- hydroxylated monoclinic HfO2(-111), with 2.3 terminal OH and 2.3 bridging OH per nm², O atom (bonded to N, and to Hf of the surface) of intact adsorbed N2O, coverage 0.76 per nm²: r2SCAN on r2SCAN+rVV10 geometries (remark: less sure, as electrons probably drifted into a level that the hole pulls down) Bader atomic charge q(O) in the core-hole final state, hole charge counted -0.27 e, adsorbate Bader electron gain in the core-hole state (overstates charge transfer) 0.17
- α-cristobalite SiO2(101) slab with single (Q3) silanols at a coverage of 4.9 nm⁻², surface O atom (bonded to H and Si, and to Ga of the adsorbate; donating an H bond to O; level with the adsorbate-free surface's top heavy atom) beside the adsorbed product of the step O-GaMe2* + O3 → O-GaMe(CH2-OOOH)* (earlier: GaMe3 binds at O-H and loses Me as CH4), θ = 0.61 nm⁻²: r2SCAN on r2SCAN+rVV10 geometries (remark: the product may have lower forms) Q_Bader of O (ground state) -1.48 e, Bader atomic charge q(O) in the core-hole final state, hole charge counted -0.92 e
- corundum (aluminum oxide), Cl_O-H_i complex, charge state 0: r2SCAN Bader partial charge q on one oxygen atom lying 2.9 Å from the defect center -1.67 e, Bader partial charge q on one aluminum atom lying 3.2 Å from the defect center 2.50 e, Bader partial charge q on one aluminum atom lying 3.4 Å from the defect center 2.50 e, mean Bader charge per atom for 2 O atoms lying 3.5 Å from the defect center -1.67 e, Bader partial charge q on one aluminum atom lying 3.6 Å from the defect center 2.49 e, Bader partial charge q on one oxygen atom lying 3.7 Å from the defect center -1.67 e